Simulation summary

With DFT-r2SCAN, we obtain for the (1 0 1) facet of CuNdO₃ (No. 57) a surface energy σ of 1.00 J m-2.